Simulation summary

Compound  Case  Method  Remark  Result
free-standing (001) slab of tetragonal (P42/nmc) Hf0.5Zr0.5O2 with 8 cation layers  2 H2O adsorbed on each side of the slab per 26 Å² cell, Hf and Zr on alternating planes, indexed to a 3.6 × 3.6 × 5.2 Å bulk cell  r²SCAN+rVV10  not checked against measurements; it may have no barrier to the lower form; sensitive to the arrangement of H; only metastable; the k-mesh can miss a band edge  ionisation potential referenced to the higher of the two faces' vacuum levels 5.97 eV; IP (surface with the lower vacuum level) 5.14 eV; electron affinity Eea of the termination with the higher vacuum energy 1.45 eV; χ (surface with lower E_vac) 0.62 eV; calculated band gap (counting any surface states) 4.52 eV
substrate-free ZrO2 film with a thickness of 2 cation layers, cut parallel to the (010) plane of the polar Pca21 crystal  bulk P ∥ c, clean slab  r²SCAN+rVV10  the same calculation in HSE06 missed its lab check; it may have no barrier to the lower form; only metastable; the k-mesh can miss a band edge  IE from the bulk valence band edge (two-face mean) 7.17 eV